{"compound": "bare MgO(100) surface", "system": "ligand transfer O* + POCl3 → O-POCl2* + Cl*, which hands Cl to a top Mg atom (originally bonded to 5 O), simulation cell with a 1.41 nm² cross-section parallel to the surface", "method": "RPBE//r2SCAN+rVV10", "remark": "not checked against measurements; a lower path may exist", "activation barrier from the start of the path [eV]": 0.53, "transition state energy with respect to the separated reactants [eV]": 0.72, "E_b,rev [eV]": 1.24, "effective activation energy E_a,eff (largest uphill climb from any state to a later one) [eV]": 0.72}